c-indium(III) oxide, Mg–Hf defect pair (MgIn–HfIn), charge +1, spin 1/2, on the In site with 6 O at a mean 2.18 Å and the In site with 6 O at a mean 2.19 Å, about C1 symmetry, nucleus: In with 6 O at 2.12 to 2.32 Å, 4.82 Å from the atom with the most spin
functional: DD-PBE0 on HSE06 geometries
NQCC of ¹¹⁵In: -93.0 MHz
spin density integrated over the atom's Voronoi cell: 0.000 electrons